Calculated properties

1. α-quartz SiO2 [P3221], point defect Si_{i}, charge state +2, C1 symmetry: HSE06 at r2SCAN's lattice (remark: further local modes may be missing) d_min(Si–O) at the defect 1.611 angstrom
2. (2×1)-reconstructed Si(100) surface with one Si–OH and one Si–H per dimer, all Si–OH on the same side of the row, surface Si atom (bonded to O and 3 Si; 2.6 Å below the adsorbate-free surface's top heavy atom) beside reacted H2O2 (split into 2 × OH (on Si)), adsorption density 0.85 nm⁻²: r2SCAN+rVV10 (remark: other products may be lower) d(Si–O) 1.66 angstrom, minimum Si–Si bond length 2.34 angstrom, maximum Si–Si bond length 2.40 angstrom
3. uncovered (0001) face of ruthenium, Si atom (bonded to O and 3 C) of intact adsorbed SiMe3(OEt), adsorption density 0.99 nm⁻²: r2SCAN+rVV10 (remark: at best metastable, as a reacted form is lower) d(Si–O) 1.69 angstrom, minimum Si–C bond length 1.85 angstrom, Si-C bond length (max) 1.87 angstrom, height z (z = 0 at the top heavy atom of the adsorbate-free surface) 3.5 angstrom
4. polar orthorhombic HfO2 [Pca21], (Si_{Hf} + Zr_{Hf}) complex, charge state -2, C1 symmetry: RPBE at r2SCAN's lattice d_min(Si–O) at the defect 1.774 angstrom
5. OH/4H-SiC(0001) (1 OH on every top-layer Si), surface Si atom (bonded to O and 3 C; 1.6 Å below the surface's top heavy atom; one of 12 alike): r2SCAN+rVV10 (remark: an idealized termination) d(Si–O) 1.65 angstrom, minimum Si–C bond length 1.87 angstrom, Si-C bond length (max) 1.88 angstrom
6. amorphous Al2O3 with 7.2 OH per nm², Si atom (bonded to O and 3 C) of intact adsorbed SiMe3(OMe), coverage 0.90 per nm²: r2SCAN+rVV10 (remark: one small patch, and a learned potential made the glass; the surface is metastable, as it has a lower form) d(Si–O) 1.73 angstrom, minimum Si–C bond length 1.85 angstrom, Si-C bond length (max) 1.87 angstrom, height z (z = 0 at the top heavy atom of the adsorbate-free surface) 1.4 angstrom
7. clean (100) surface of TiN, Si atom (bonded to O and 3 C) of intact adsorbed SiMe3(OEt), adsorption density 0.86 nm⁻²: r2SCAN+rVV10 d(Si–O) 1.69 angstrom, minimum Si–C bond length 1.86 angstrom, Si-C bond length (max) 1.87 angstrom, height z (z = 0 at the top heavy atom of the adsorbate-free surface) 3.3 angstrom
8. Si0.5Ge0.5(100) surface with OH bound to the Si atom and H to the Ge atom of each dimer, on alternating sides of the row, surface Si atom (bonded to O and 2 Ge, and to O of the adsorbate; 0.9 Å below the adsorbate-free surface's top heavy atom) beside reacted O2 (inserted into a surface Si-Si bond), adsorption density 0.82 nm⁻²: r2SCAN+rVV10 (remark: one random arrangement of the alloy; other products may be lower) d(Si–O) 1.65 angstrom, minimum Si–Ge bond length 2.41 angstrom, Si-Ge bond length (max) 2.42 angstrom, bond length between surface Si and adsorbate O 1.68 angstrom